We ran r2SCAN+rVV10//rev-vdW-DF2 on the reaction AlH3(N(CH3)3)* → AlH2(N(CH3)3)* + H* on Al-terminated θ-CuAl2(001) precovered with 2.2 hfac per nm² (1.83 nm² cell, hfac: hexafluoroacetylacetonate) (remark: the same calculation in rev-vdW-DF2 missed its lab check on clean surfaces' barriers; the layer has a lower arrangement that the search missed; counts from the reactant's rearranged layer; the top may be too high, as its layer is in a higher form than the reactant's; the search may have missed a lower arrangement of the layer) and found that its energy of the transition state relative to the gas-phase reactant is -1.86 eV.
We ran DFT-HSE06 on a B dopant on a Si site complexed with a Ti dopant on a Si site in β-trisilicon tetranitride (charge 0, spin 1/2, about Cs symmetry, nucleus: N with 1 B at 1.57 Å and 2 Si at 1.73 Å, 2.55 Å from the atom with the most spin, mean of 2 alike) and found that its principal ¹⁴N hyperfine value (smallest in size) is 2.14 MHz, its principal ¹⁴N hyperfine value (middle in size) is 2.20 MHz, its principal ¹⁴N hyperfine value (largest in size) is 8.55 MHz and its core-polarization part of the isotropic ¹⁴N hyperfine coupling is -1.92 MHz.
When the reaction O-H* + ZrCl4 → O-ZrCl3* + HCl (first ligand exchange) on hydroxylated bixbyite In2O3(111), with 3.4 bridging OH per nm² (1.78 nm² cell) is calculated with HSE06-D3(BJ)//r2SCAN+rVV10 (remark: not checked against measurements), the reaction energy (from the separated reactants to the separated products) is -1.14 eV and the reaction energy (from the separated reactants to the separated products, at the best site found) is -1.48 eV.
When an O atom (bonded to 2 Ga and 1 Zn; 2.70 Å from the defect) at interstitial H (charge -1; as H on metal; nearest metals Ga at 1.5 Å, Zn at 2.0 Å, Ga at 3.0 Å, Ga at 3.3 Å and Ga at 3.3 Å) in amorphous oxide of Ga and Zn in the atomic ratio 5:1 is calculated with DFT-r2SCAN (remark: not checked against measurements; a learned potential made the glass; usually not the lowest form at this charge; includes a lasting rearrangement of the glass; without the cell's charged background, about 0.2 eV higher per unit of positive charge; with the core hole its sign may differ), the initial-state O 1s binding-energy shift (relative to its element's mean in the defect-free film) is -0.21 eV and the initial-state O 1s binding-energy shift (relative to the same atom without the defect) is -0.13 eV.
We ran DD-PBE0 on O interstitial in amorphous In-Zn-O (In:Zn = 2:1) (at a site where it rests at charge 0 as a peroxide ion, with O bonded to In at 2.16 Å, In at 2.36 Å, In at 2.43 Å, In at 2.57 Å, and O bonded to In at 2.20 Å, In at 2.31 Å) (remark: a learned potential made the glass; not checked against measurements, and a related check on crystals missed; a single hole may be bound too weakly; one site in one model; includes a lasting rearrangement of the glass; a lower form of another sort isn't counted) and found that its transition level below conduction band (0/-1) is 0.43 eV and its transition level above valence band (0/-1) is 2.11 eV.
We ran rev-vdW-DF2 on the reaction AlCl* + H* → Al* + HCl* on Al/Ru-terminated RuAl(110) (remark: this method missed its lab check; the path's real top is probably higher; only an estimate, as no saddle converged) and found that its activation barrier from the separately adsorbed reactants is 2.34 eV.
We ran HSE06 ΔSCF on r2SCAN geometries on the H interstitial in cadmium(II) telluride (charge -1, atom: Te with 4 Cd at 2.80 to 3.33 Å, 5.3 Å from the defect) (remark: such values missed their lab check, which had only other elements) and found that its core-level Te 3d binding-energy shift (relative to the perfect crystal) is -0.49 eV.
We ran optB88-vdW on rev-vdW-DF2 geometries on an ordered monolayer of the amine C4H11N (R-NH2 → RNH2*, R = butyl) on bare RuO2(110) (2.55 molecules per nm², 1 per cell) (remark: not checked against measurements; r2SCAN+rVV10's magnetism here may be an artefact; without spin, though the layer may be magnetic) and found that its reaction energy per molecule (from the uncoated surface and the gas, negative if favourable) is -2.62 eV.